{"compound": "MnSb2Se4", "space_group": "C2/m", "method": "r2SCAN+rVV10 shifted to the HSE06 gap", "n(0)": 3.58, "ion-clamped dielectric constant": 12.8, "RI at 589 nm": 4.74, "birefringence in the long-wavelength limit": 0.390, "Δn(589 nm)": 0.867, "threshold energy for direct absorption of 1 per micrometer [eV]": 1.60}